Q: What does r²SCAN give for Ba1 In1 Mn4 O7 (F$\bar{4}$3m)?
A: The volume is 14 Å³ per atom.

Q: What does HSE06 give for Fe1 Ir3 (I4/mmm)?
A: The density of states within about 0.2 eV of the Fermi level is 0.441 states/eV per atom, the spin polarisation near the Fermi level is 0.66 % and the largest spin moment on one atom is 3.578 μB.

Q: What does r²SCAN give for N2 O8 Sr1 Ti1 (C2/c) (ε$_{biax}$ = -1.2% in the (100) plane)?
A: The hole mass (harmonic mean over directions) is 1.569 m_e, the energy relative to the unstrained cell is 2.229 meV/atom and the mean in-plane stress, positive in tension is -2.242 GPa.

Q: What does HSE06 give for Cd1 Mg2 Te3 (I4/mmm)?
A: The theoretical band gap is 0.2 eV.

Q: What does r²SCAN give for Mo13 Nb3 (Amm2) (ε$_{biax}$ = -2.4% in the (001) plane)?
A: The density of states within about 0.4 eV of the Fermi level is 0.517 states/eV per atom, the energy relative to the unstrained cell is 24.13 meV/atom and the mean in-plane stress, positive in tension is -10.99 GPa.

Task: estimate the PBEsol+DMFT result for manganese fluorotitanate (R$\bar{3}$).
Answer: largest lasting moment of a d shell in the paramagnet 4.898 μB and largest instantaneous moment of a d shell 4.908 μB

Q: What does HSE06 give for palladium monotelluride (Fm$\bar{3}$m)?
A: The formation energy is -0.4 eV per atom.
When PdTe (P63/mmc) is measured, the formation enthalpy is -9 kcal/mol (298 K).

Task: estimate the r²SCAN result for Ge2 Pd3 Si1 Ti3 (Imm2).
Answer: density 6.872 g/cm³, mean distance to the nearest neighbour 2.531 Å, lattice constant a 4.168 Å, lattice constant b 12.51 Å, lattice constant c 5.897 Å and mean distance from the Pd site to its 8 nearest neighbours 2.553 Å

Q: What does SCC-DFTB+LJ (tight binding) give for C4H6 (C2/m) (-2.25% biaxial strain in the (001) plane, other dimensions held)?
A: The theoretical band gap is 6.8 eV.

Task: estimate the PET-MAD-S 1.6+D3(BJ) (machine-learned potential) result for Cs2 I4 Mg1 (P2$_{1}$/m).
Answer: lowest optical phonon at the zone centre (negative if imaginary) 19.84 cm⁻¹

Q: What does r²SCAN give for Mg4 Pb3 S6 Se1 (R3m)?
A: The electron effective mass is 0.83 electron masses.

Q: What does DSH give for Na3SF (Pm-3m)?
A: The theoretical band gap is 4.8 eV.

Task: estimate the HSE06 result for Ag1 Pd1 Sn6 (R$\bar{3}$).
Answer: volume 25 Å³ per atom

Task: estimate the HSE06 result for Bi1 La1 O4 (C2/c) (ε_[010] = +0.5%, uniaxial).
Answer: lattice constant a 7.424 Å, lattice constant b 11.64 Å, lattice constant c 5.304 Å, density 7.730 g/cm³, mean distance to the nearest neighbour 2.099 Å and shortest distance from Bi to its first shell of neighbours 2.018 Å

Task: estimate the HSE06+D3 result for AgNCO (Cmcm) (at 4 GPa).
Answer: theoretical smallest direct gap 3.452 eV

Q: What does r²SCAN give for NaLi3Au4Br8 (R-3m) (-1.2% biaxial strain in the (0001) plane)?
A: The energy relative to the unstrained cell is 0.768 meV/atom and the mean in-plane stress, positive in tension is -0.333 GPa.

Q: What does PBEsol give for Ag1 Cd2 Cu3 Se8 Si2 (C2) (remark: doubtful: the gap is so narrow that the bands may be inverted)?
A: The hole mass (harmonic mean over directions) is 0.160 m_e.

Task: estimate the PBEsol result for Cu2BiInSe4 (I-42m).
Answer: onset of strong absorption (10 per μm) 1.189 eV, reflectance at 589 nm 39.06 %, refractive index at 589 nm 3.586, extinction coefficient at 589 nm 1.584, refractive index at 193 nm 1.563 and extinction coefficient at 193 nm 1.708

Q: What does HSE06 give for Nb1 O8 Sc2 V1 (I$\bar{4}$m2) (lattice fixed to that of Y$_{2}$NbVO$_{8}$)?
A: The theoretical band gap is 4.5 eV.

Q: What does HSE06 give for α-PbO2-type GeO2 (Pbcn) (-2% biaxial strain in the (010) plane)?
A: The theoretical band gap is 4.4 eV.
In the lab, unstrained GeO2 (rutile, P42/mnm) shows a band gap of 4.6 eV.

Task: estimate the AK13 result for ordered K$_{0.75}$Na$_{0.25}$NbO$_{3}$ (Im$\bar{3}$m) (remark: doubtful).
Answer: electron effective mass 0.47 electron masses

Q: What does r²SCAN give for indium sesquitelluride (I4$_{1}$md)?
A: The hole mass (harmonic mean over directions) is 0.400 m_e.
When In2Te3 (F-43m) is measured, the hole mass is 1.23 m_e (300 K).

Task: estimate the r²SCAN result for CdTa2O6 (C2/m).
Answer: volume 13 Å³ per atom

Q: What does r²SCAN give for YUBi2 (P4/mmm)?
A: The density of states within about 0.2 eV of the Fermi level is 0.522 states/eV per atom, the mean Fermi velocity is 1.683 10⁵ m/s, the spin polarisation near the Fermi level is 81.50 % and the largest spin moment on one atom is 2.718 μB.